With PBEsol, we obtain for B4CO4 [No. 82] a volume per atom of 6.7 Å³ per atom.
Calculations on CsZnAs [P4/nmm] with r2SCAN yield a volume per atom of 28.7 Å³ per atom.